Calculated properties

[r2SCAN with semicore states] amorphous In2O3 (a-In2O3), 72 In atoms, quenched structure 5, no defects (remark: such values missed their lab check, which had only other elements; a learned potential made the glass): mean absolute C_Q(¹¹⁵In) (all sites) = 210 MHz, mean absolute ¹¹⁵In C_Q of the 24 InO5 sites = 224 MHz, mean absolute ¹¹⁵In C_Q of the 46 InO6 sites = 200 MHz
[r2SCAN on HSE06 geometries] B1 MgO, boron–boron complex (B_Mg–B_Mg), charge +1, spin 1/2, about C2 symmetry, nucleus: O with 1 B at 1.43 Å and 4 Mg at 2.01 to 2.41 Å, 1.43 Å from the atom with the most spin, mean of 2 alike (remark: this charge is never the stable one): ¹⁷O quadrupole coupling constant = -4.66 MHz, Voronoi spin population of the atom = 0.065 electrons
[PBEsol (partly with r2SCAN force constants) + T-matrix and Boltzmann transport] ZnInGaO4 [R3m], Mn on In's site, ordered model, charge +1, 3 unpaired electrons, no free-carrier scattering, 1e20 defects/cm³, 300 K, relaxation-time approximation (remark: the same calculation in r2SCAN missed its lab check on dopants that give free carriers; the defect's scattering is probably a little low; leaves out scattering by the defect's spin or reorientation; the change in the bonds probably reaches beyond the atoms calculated; the real, disordered material conducts heat much less well): cut-off frequency below which phonon modes account for 50% of the lattice heat conduction = 1.6 THz, MFP at the 50% point of the phonon thermal conductivity accumulation function = 200 nm
[rev-vdW-DF2] hydroxylated hexagonal La2O3(0001) surface with 10.0 OH/nm², band of the O-H stretch of OH bonded to three La (3 modes per cell) at the reacting site before the step O-H* + HfCl4 → O-HfCl3* + HCl, cell area 1.2 nm² (remark: not checked against measurements; one of several forms of this termination): out-of-plane IR intensity per cell = 19 km/mol